Computed values

Task: estimate the a mean-field microkinetic model on rev-vdW-DF2 (worse than guessing on published processes) result for two-step thermal ALD of rhodium on Rh(111) (Rh(EtCp)(1,5-COD) dose, then N2O dose) (doses: 10 Pa for 2 s then 100 Pa for 10 s, with 5 s purges, cod: 1,5-cyclooctadiene) (remark: this model missed its lab check; the model has no sink for the precursor's carbon, so any that stays limits growth; the precursor may go on decomposing, so the real window may end far lower; the film may be impure).
Answer: lower limit of the ALD temperature window (scanned from 50 to 400 °C) 275 °C

Q: What does a mean-field microkinetic model on r2SCAN+rVV10//rev-vdW-DF2 (worse than guessing on published processes) give for thermal ALD of Ru on Ru(10-15) using Ru(tmm)(CO)3 and O2 (doses: 10 Pa for 2 s then 100 Pa for 10 s, with 5 s purges, tmm: trimethylenemethane) (remark: this model missed its lab check; every site acts as a step edge in the model; the precursor already loosens a ligand as it lands; the model has no sink for the precursor's carbon, so any that stays limits growth; saturation is unsure, as dense layers rebuild the surface)?
A: The lower limit of the ALD temperature window (scanned from 50 to 400 °C) is 125 °C.

Task: estimate the a mean-field microkinetic model on r2SCAN+rVV10//rev-vdW-DF2 (worse than guessing on published processes) result for thermal-mode ALD Ir on Ir(211) (precursor: Ir(CH2CHCH2)3, co-reactant: O3) (doses: 10 Pa for 2 s then 100 Pa for 10 s, with 5 s purges) (remark: this model missed its lab check; every site acts as a step edge in the model; the precursor already loosens a ligand as it lands; the model has no sink for the precursor's carbon, so any that stays limits growth; saturation is unsure, as dense layers rebuild the surface; the window has gaps; near this end, may be a numerical spike; near this end, the cycles swing, perhaps falsely, and their mean is taken).
Answer: lower limit of the ALD temperature window (scanned from 50 to 400 °C) 250 °C